2H-aluminium nitride, Ge on the Al site neighboring Hf on the Al site (GeAl–HfAl), charge +1, spin 1/2, about C1 symmetry, nucleus: N with 2 Al at 1.87 to 1.88 Å, 1 Ge at 1.94 Å and 1 Hf at 2.05 Å, 1.94 Å from the atom with the most spin; r²SCAN on HSE06 geometries (remark: this charge is never the stable one; the sign means little, as η is near 1); quadrupole coupling eQVzz/h of ¹⁴N 1.71 MHz